First-principles data

crystal & space group & case & theory & remark & result \\
\hline
β-gallium oxide & C2/m & Bi$_\text{Ga}$, charge +1, spin 1/2, on the Ga site with 6 O at a mean 2.00 Å, about Cs symmetry, nucleus: Bi with 6 O at 2.14 to 2.25 Å, part of the defect and with the most spin & HSE06 & - & net spin within the atom's Voronoi cell 0.215 electrons; l = 0 projected spin population in the atom's PAW sphere 0.260 electrons; l = 1 component of the spin population in the atom's PAW sphere -0.041 electrons; integrated d spin density inside the atomic PAW sphere -0.003 electrons \\
cubic gallium arsenide & - & Pt$_\text{Ga}$, charge +1, spin 1, about Cs symmetry, nucleus: As with 4 Ga at 2.45 to 2.46 Å, 6.16 Å from the atom with the most spin, mean of 2 alike & HSE06 & the ground state is unsure; sensitive to the k-mesh & net spin within the atom's Voronoi cell 0.026 electrons; l = 0 projected spin population in the atom's PAW sphere 0.002 electrons; l = 1 component of the spin population in the atom's PAW sphere 0.013 electrons \\
sinoite (disilicon dinitride oxide) & - & Bi$_\text{Si}$, charge 0, spin 1/2, about C1 symmetry, nucleus: Si with 1 O at 1.63 Å and 3 N at 1.68 to 1.72 Å, 4.67 Å from the atom with the most spin & DD-PBE0 on HSE06 geometries & - & net spin within the atom's Voronoi cell 0.003 electrons \\
diamond cubic silicon & - & (Ni$_\text{i}$–Ga$_\text{Si}$) defect complex, charge 0, spin 1/2, about Cs symmetry, nucleus: Si with 4 Si at 2.36 Å, 5.88 Å from the atom with the most spin, mean of 2 alike & PBEsol on HSE06 geometries & - & net spin within the atom's Voronoi cell 0.018 electrons \\
HZO & Pc & (Ta$_\text{Hf}$–Al$_\text{Hf}$) defect complex, polar orthorhombic phase, Hf and Zr in alternate (001) planes, charge -1, spin 1/2, about C1 symmetry, nucleus: Ta with 7 O at 1.97 to 2.34 Å, part of the defect and with the most spin & DD-PBE0 on HSE06 geometries & - & net spin within the atom's Voronoi cell 0.679 electrons \\
monoclinic HfO2 & P21/c & Ca on Hf's site next to a vacancy of O, charge +1, spin 1/2, on the O site with 3 Hf at a mean 2.08 Å, about C1 symmetry, nucleus: Hf with 7 O at 2.02 to 2.24 Å, 2.12 Å from the atom with the most spin & HSE06 & this charge is never the stable one & net spin within the atom's Voronoi cell -0.011 electrons; l = 0 projected spin population in the atom's PAW sphere -0.001 electrons; l = 1 component of the spin population in the atom's PAW sphere -0.001 electrons; integrated d spin density inside the atomic PAW sphere -0.013 electrons \\
zinc-blende gallium phosphide & F$\bar{4}$3m & P$_\text{Ga}$, charge -1, spin 1/2, about C3v symmetry, nucleus: P with 1 P at 2.29 Å and 3 Ga at 2.35 to 2.36 Å, 2.29 Å from the atom with the most spin, mean of 3 alike & r2SCAN on HSE06 geometries & - & net spin within the atom's Voronoi cell 0.131 electrons \\
wurtzite aluminum nitride & P6$_{3}$mc & (S$_\text{N}$–Ge$_\text{Al}$) defect complex, charge -1, spin 1/2, about Cs symmetry, nucleus: S with 3 Al at 2.18 to 2.20 Å and 1 Ge at 2.52 Å, part of the defect, 2.52 Å from the atom with the most spin & DD-PBE0 on HSE06 geometries & - & net spin within the atom's Voronoi cell 0.129 electrons \\
4H-silicon carbide & - & (Mg$_\text{Si}$–As$_\text{Si}$) defect complex, 4H polytype, charge 0, spin 1/2, on the quasi-cubic site of Si and the quasi-cubic site of Si, about C1 symmetry, nucleus: Si with 4 C at 1.85 to 1.89 Å, 1.85 Å from the atom with the most spin, the higher in isotropic coupling's size of 2 such & HSE06 & - & net spin within the atom's Voronoi cell 0.001 electrons; l = 0 projected spin population in the atom's PAW sphere -0.003 electrons; l = 1 component of the spin population in the atom's PAW sphere -0.008 electrons; integrated d spin density inside the atomic PAW sphere 0.010 electrons \\
monoclinic zirconia & P2$_{1}$/c & (Y$_\text{Zr}$–F$_\text{O}$) defect complex, charge -1, spin 1/2, on the O site with 3 Zr at a mean 2.09 Å, about C1 symmetry, nucleus: Zr with 7 O at 2.05 to 2.30 Å, 3.31 Å from the atom with the most spin & DD-PBE0 on HSE06 geometries & - & net spin within the atom's Voronoi cell 0.064 electrons \\
diamond-cubic germanium & Fd$\bar{3}$m & (v$_\text{Ge}$–P$_\text{Ge}$) defect complex, at the measured lattice, charge 0, spin 1/2, about Cs symmetry, nucleus: Ge with 4 Ge at 2.45 to 2.46 Å, 4.16 Å from the atom with the most spin & HSE06 & probably depends on the cell's size; sensitive to the k-mesh & net spin within the atom's Voronoi cell 0.035 electrons; l = 0 projected spin population in the atom's PAW sphere 0.002 electrons; l = 1 component of the spin population in the atom's PAW sphere 0.020 electrons; integrated d spin density inside the atomic PAW sphere 0.001 electrons \\
A-lanthanum oxide & - & C$_\text{O}$, charge 0, spin 1, on the O site with 6 La at a mean 2.73 Å, about C2h symmetry, nucleus: La with 6 O at 2.34 to 2.76 Å and 1 C at 2.79 Å, 2.79 Å from the atom with the most spin, mean of 4 alike & DD-PBE0 on HSE06 geometries & - & net spin within the atom's Voronoi cell 0.044 electrons \\
carbon & Fd$\bar{3}$m & Ni$_\text{C}$, charge +1, spin 1/2, about C2v symmetry, nucleus: Ni with 4 C at 1.75 to 1.78 Å, part of the defect and with the most spin & HSE06 & - & net spin within the atom's Voronoi cell 0.293 electrons; l = 0 projected spin population in the atom's PAW sphere 0.002 electrons; l = 1 component of the spin population in the atom's PAW sphere 0.094 electrons; integrated d spin density inside the atomic PAW sphere 0.180 electrons \\
α-quartz GeO2 & P3121 & Y on Ge's site, charge +2, spin 3/2, about C1 symmetry, nucleus: Y with 7 O at 1.98 to 2.81 Å, part of the defect, 3.3 Å from the atom with the most spin & DD-PBE0 on HSE06 geometries & a lower, rearranged state exists; a state with opposed spins is lower; the ground state is unsure & net spin within the atom's Voronoi cell -0.012 electrons \\
α-quartz SiO2 & P3221 & Ir on Si's site, charge -2, spin 1/2, about C1 symmetry, nucleus: Ir with 4 O at 1.98 to 2.05 Å, part of the defect and with the most spin & DD-PBE0 on HSE06 geometries & - & net spin within the atom's Voronoi cell 0.827 electrons \\
hafnon (hafnium silicate) & - & (v$_\text{O}$–B$_\text{Si}$) defect complex, charge +2, spin 1/2, about Cs symmetry, nucleus: Hf with 8 O at 2.10 to 2.31 Å, 4.07 Å from the atom with the most spin & r2SCAN on HSE06 geometries & - & net spin within the atom's Voronoi cell 0.003 electrons \\